First-principles data

rock-salt ZrN in Fm-3m, #225 by PBEsol -> density of states within about 0.4 eV of the Fermi level 0.309 states/eV per atom, energy relative to the NiAs type structure -372.9 meV/atom
CrNb4TaN6 in P3m1, #156, ε_[11-20] = +1.6%, uniaxial by vdW-DF-cx -> density of states within about 0.4 eV of the Fermi level 0.303 states/eV per atom, energy relative to the unstrained cell 4.268 meV/atom, uniaxial stress, positive in tension 8.189 GPa
HgPt2Te3 in P-3m1, #164, biaxially strained by -3% in the (0001) plane by LDA -> density of states within about 0.4 eV of the Fermi level 0.229 states/eV per atom
ReMo2ZrS8 in P3m1, #156, biaxially strained by +2.4% in the (0001) plane by optB88-vdW (remark: doubtful) -> density of states within about 0.4 eV of the Fermi level 0.275 states/eV per atom
Co4NbTa in P-6m2, #187, biaxially strained by +0.8% in the (0001) plane by PBE -> density of states within about 0.4 eV of the Fermi level 1.475 states/eV per atom, spin polarisation near the Fermi level -9.94 %, largest spin moment on one atom 0.933 μB, energy relative to the unstrained cell 1.373 meV/atom, mean in-plane stress, positive in tension 3.022 GPa
NbHfSi2O8 in P2, #3, ε_[100] = -3.6%, uniaxial by r²SCAN (remark: doubtful: the average over energy may be far from the value at the Fermi level itself, and can even change the other way) -> density of states within about 0.4 eV of the Fermi level 0.306 states/eV per atom
ReMoW2Se8 in Pm, #6 by r2SCAN+rVV10 -> density of states within about 0.4 eV of the Fermi level 0.275 states/eV per atom
Rh5B4 in P6_3/mmc, #194, external pressure of 6 GPa by LAK -> density of states within about 0.4 eV of the Fermi level 0.298 states/eV per atom